Calculated properties

- substrate-free ultrathin film of anatase-type TiO2 (parent space group I41/amd, (001) orientation, 6 cation layers), double-sided adsorption, 1 NH3 per side per (2×2) cell of 57 Å²: one-shot HSE06 on r2SCAN+rVV10 orbitals and geometries (remark: not checked against measurements; these methods wrongly put other TiO2 phases below rutile) excess energy over bulk rutile (space group P42/mnm) and isolated NH3 at 0 K 137.3 meV per cation, bulk energy difference ΔE (parent crystal minus P42/mnm rutile) -90.5 meV per cation